At the PET-OMAD-S (machine-learned potential) level, Si2GeSn (space group Cm) (remark: without LO-TO splitting) shows a maximum zone-center phonon frequency (no LO-TO splitting) of 425 cm⁻¹.
According to optPBE-vdW, Pd3Pt5B4 (space group Cm) has an atomic volume of 13.4 Å³/atom.
According to r2SCAN+D3(BJ), alpha-Bi2Se3 (+2.4% uniaxial strain along [11-20], other dimensions held) has a calculated smallest direct gap of 0.605 eV. Measurements on unstrained Bi2Se3 (R-3m) find a band gap of 0.29 eV.
According to optB88-vdW, HfTeH2 (space group R3m) has a lowest zone-centre optic mode frequency (negative when imaginary) of 132.0 cm⁻¹.
According to r2SCAN+rVV10, ZrGeS3Te (space group P3m1) (remark: without LO-TO splitting) has a maximum zone-center phonon frequency (no LO-TO splitting) of 359 cm⁻¹.
At the HISS level, Fr2CdH4 (space group I4/mmm) (+3.6% shear strain between [001] and [110]) shows a calculated band gap E_g of 2.56 eV.
According to SevenNet-l3i5 (machine-learned potential), Ba2HfTiRh2P4 (space group C222) has a bulk modulus of 76 GPa.
According to PBEsol, ScTaC2 (space group R-3m) has a calculated band gap E_g of 0.00 eV.
According to HSE06, RbKPdBr4 (space group Pmmm) (+1.12% shear strain between [001] and [100]) has a calculated smallest direct gap of 2.637 eV.
At the HSE12 level, V8Au (space group I4/mmm) (+1% biaxial strain in the (001) plane) shows a calculated band gap E_g of 0.00 eV.
According to HSE06, CuNi2Si (space group P4/mmm) has a calculated band gap E_g of 0.00 eV.
At the TM level, SrLaBiS (space group R3m) shows a calculated band gap E_g of 0.00 eV.
According to rVV10, C2H3HgClN (space group P2_1/m) (remark: without LO-TO splitting) has a maximum zone-center phonon frequency (no LO-TO splitting) of 3032 cm⁻¹.
At the PBEsol+D3(BJ) level, LiSr2O6I (space group R-3) shows an E_form of -2.12 eV per atom.
According to PBEsol, Mg3Cu2 (space group P-3m1) has a density of states N(E) averaged over approximately E_F ± 0.2 eV of 0.463 states/eV per atom, an intraband plasma frequency ω_p (isotropic average) of 7.299 eV, an intraband plasma energy for polarisation parallel to the basal plane of 7.222 eV, a c-axis Drude plasma frequency of 7.451 eV, a direction-averaged resistivity scaling figure of merit (ρ_0λ) of 8.552 10⁻¹⁶ Ω m² and an in-plane ρλ product of 8.974 10⁻¹⁶ Ω m².
At the HISS level, Ba5Ga (space group P4/mmm) shows a calculated band gap E_g of 0.00 eV.
At the r2SCAN+SOC level, Mg5ZnSe2Te4 (space group P3m1) shows a m_e* of 0.18 m0.
According to B3PW91, CsKAg2O4 (space group C2) has a calculated band gap E_g of 3.15 eV.
According to N12-SX, AlB2-type ZrB2 (space group P6/mmm) has a density of states N(E) averaged over approximately E_F ± 0.2 eV of 0.085 states/eV per atom.
At the AM05 level, LaAuSb2 (space group P4/nmm) shows a density of states N(E) averaged over approximately E_F ± 0.2 eV of 0.285 states/eV per atom.
According to PET-OMat-S (machine-learned potential), Rh2CuAl3 (space group Cmmm) (remark: without LO-TO splitting) has a maximum zone-center phonon frequency (no LO-TO splitting) of 341 cm⁻¹.
According to r2SCAN+rVV10, Ba8NiPt3 (space group R-3m) has a density of states N(E) averaged over approximately E_F ± 0.4 eV of 0.621 states/eV per atom and an E_mix (ref. Ba2Pt and Ba2Ni, both R-3m) of 2.616 meV/atom.
At the r2SCAN+D3(BJ)-ATM+SOC level, SrGaBS4 (space group P4/nbm) shows a calculated band gap E_g of 2.89 eV.
According to PBEsol, PbCl2F (space group I4/mmm) has a m_e* of 0.24 m0.